Computed values

Formula, Symmetry, System, Functional, Result
K₄CdP₂, R3̄m, -, "r2SCAN with independent particles and HSE06's gap, at long wavelengths", static birefringence Δn (IPA) 0.557; static refractive index in the independent-particle approximation 2.25
Ga4AsP3, Amm2, -, r2SCAN+rVV10, formation energy -0.49 eV/atom
LiHf₃Se₆, P3̄m1, -, r2SCAN+rVV10, shear modulus G 28 GPa; Young's modulus 69 GPa
AgAl₃P₂Te₂, P4̄m2, (001) surface, DFT-r2SCAN, γ_surf 0.41 J m-2
silver bismuth tungstate, C2/m, -, r2SCANh, average volume per atom 13.3 A^3/atom
MoMn₃B₄, Pm, -, DFT-r2SCAN, formation energy -0.46 eV/atom
ZnIn₂SnO₆, R3, -, DFT-HSE06, calculated direct gap Eg^dir 2.97 eV
Mg₃MoO₆, R3, -, r2SCANh, formation energy -2.63 eV/atom